When SrOsO4(OH)2 in P1 (start: HSE06) is calculated with GW (G0W0@HSE06), the computed band gap is 4.23 eV. When thorium(IV) silicate in #88 is calculated with PBE0, the computed band gap is 7.60 eV. We ran r²SCAN+U on BaMoO$_3$(SeO$_3$) in #156 and found that its computed band gap is 3.38 eV. When LiV2F6 in P42/mnm is calculated with r²SCAN+U+rVV10, the computed band gap is 0.00 eV. In the lab, RuP4 (r, CdP4 type, P21/c) shows a band gap of 0.38 eV (powder, 300 to 500 K, thermal gap, twice the resistivity activation energy, resistivity vs temperature). When RuP4 in C2/c is calculated with HSE06, the computed band gap is 1.86 eV. When elpasolite Rb$_2$KCoF$_6$ is calculated with DD-r²SCANH with spin-orbit coupling, the computed band gap is 10.47 eV. When the thallium lutetium scandium oxide TlLu$_6$Sc$_5$O$_{18}$ in #1 is calculated with HSE06, the computed band gap is 4.67 eV. When the cesium beryllium tantalum oxide CsBeTaO$_4$ in #216 is calculated with HSE06, the computed band gap is 5.82 eV.